Simulation summary

Within DFT-PBEsol, tetragonal Nd<sub>2</sub>NiO<sub>4</sub> (I4/mmm) is found to have a computed energy gap of 0.00 eV.